{"compound": "amorphous In-Ga-Zn oxide (In:Ga:Zn = 1:3:2)", "system": "O atom (of a hydroxyl; neighbours Zn at 1.91 Å (which has 4 O), Zn at 2.01 Å (4 O), Zn at 2.09 Å (5 O); H at 0.993 Å; 0.99 Å from the defect) at interstitial H (charge +1; as a hydroxyl; nearest metals Ga at 2.3 Å, Zn at 2.4 Å, Zn at 2.4 Å, Ga at 2.7 Å and Zn at 2.7 Å), 1 eV broadening, energy scale calibrated to ZnO's measured peak", "method": "r2SCAN with half a core hole", "remark": "not checked against measurements; a learned potential made the glass", "peak absorption cross section at the oxygen K edge (1st peak out of 3) [Mb]": 0.83, "oxygen K-edge photoabsorption cross section at peak 2 of 3 [Mb]": 1.69, "O K-edge NEXAFS cross section at the 3rd of 3 maxima [Mb]": 0.47}
{"compound": "a-InZnO (In:Zn = 2:1)", "system": "O atom (of a hydroxyl; neighbours In at 2.08 Å (which has 5 O), In at 2.10 Å (5 O); H at 0.997 Å; 1.0 Å from the defect) at interstitial H (charge +1; as a hydroxyl; nearest metals Zn at 2.5 Å, In at 2.6 Å, In at 2.7 Å, In at 3.1 Å and Zn at 3.1 Å), broadening width 1 eV, energies corrected to reproduce the experimental peak in ZnO", "method": "LAK with a full core hole on r2SCAN geometries", "remark": "not checked against measurements; a learned potential made the glass; includes a lasting rearrangement of the glass", "peak absorption cross section at the oxygen K edge (1st peak out of 2) [Mb]": 0.58, "oxygen K-edge photoabsorption cross section at peak 2 of 2 [Mb]": 1.24}